DFT results

Formula  Symmetry  System  Theory  Result  expt.
Li₂NaRbSe₂  P4mm, No. 99  -  DD-PBE0  calculated lowest direct band-gap energy E_dir 3.506 eV  -
CdTe  R3m, No. 160  -  DD-RSH-CAM  calculated lowest direct band-gap energy E_dir 1.849 eV  CdTe (F-43m): band gap = 1.45 eV (298 K)
InAlPAs  P3m1  -  HSE06  calculated lowest direct band-gap energy E_dir 2.033 eV  -
BAl₄As₄Sb  I4̄m2, No. 119  +1.5% shear strain between [100] and [001]  DD-PBE0  calculated lowest direct band-gap energy E_dir 0.946 eV  -
MgCN2  R-3m  +0.75% biaxial strain in the (0001) plane  PBEsol  calculated lowest direct band-gap energy E_dir 4.440 eV  -
AlInSc₂N₄  P4mm, No. 99  +2.25% biaxial strain in the (001) plane, other dimensions held  HSE06  calculated lowest direct band-gap energy E_dir 1.528 eV; total energy per atom referenced to zero strain 15.10 meV atom⁻¹; average in-plane normal stress (+ tensile, − compressive) 9.544 GPa  -
In2Al4P5Sb  P3m1  -  r2SCAN  calculated lowest direct band-gap energy E_dir 1.041 eV  -
Bi4SOSe2Cl4  Cm  -  MS-PBEl  calculated lowest direct band-gap energy E_dir 1.807 eV  -
SnSiO4  Cmmm  +1% uniaxial strain along [001]  PBEsol  calculated lowest direct band-gap energy E_dir 2.027 eV  -
GeNH₆F  R3m, No. 160  -  DD-PBE0  calculated lowest direct band-gap energy E_dir 8.667 eV  -
ZnHgTe₂  P4̄m2, No. 115  -1.5% biaxial strain in the (001) plane  evGW@r²SCAN  calculated lowest direct band-gap energy E_dir 0.960 eV  -
PbAlO₃  P3̄1m, No. 162  -  HSE06  calculated lowest direct band-gap energy E_dir 1.246 eV  -